Simulation summary

With PBEsol+D3(BJ), we obtain for SnTeSe in P3m1 an average DOS within approximately ±0.4 eV of the Fermi level of 0.348 states/eV per atom. Calculations on Hf$_4$SiC$_3$ in P6$_3$/mmc with DFT-r2SCAN yield an E$_f$ of -1.1 eV atom⁻¹. With DFT-PBEsol, we obtain for Ga$_2$CS in I-42d a directional harmonic mean hole mass ⟨1/m$_h$*⟩⁻¹ of 0.323 m_0, a G$_H$ of 66.58 GPa, a VRH Young's modulus of 166.8 GPa, an elastic constant C$_{11}$ of 173.4 GPa and an elastic constant C$_{12}$ of 78.20 GPa. With r²SCAN+rVV10, we obtain for PtSnSe$_3$ in C2/m (applied [100]–[010] shear of +1.8%) a conduction-band effective mass of 0.33 m_0.